Calculated properties

1. Ag$_3$TaSe$_4$ (P$\bar{4}$3m), carriers: holes, per-atom: 0.05: r2SCAN r2SCAN superconducting transition temperature at a doping of 0.05 holes per atom 0.0 K, anisotropic T$_c$ at a doping of 0.05 holes per atom (r2SCAN) 0.0 K, λ (r2SCAN, 0.05 holes/atom) 0.19, Allen–Dynes log-average phonon frequency (0.05 holes/atom, r2SCAN) 7.2 meV
2. CoSnTa$_2$O$_8$ (Immm): r2SCAN+U bulk modulus K 202 GPa